Calculated properties

## WPt2O5 (space group Pm, #6)
r²SCAN results
cell volume per atom: 14 Å³/atom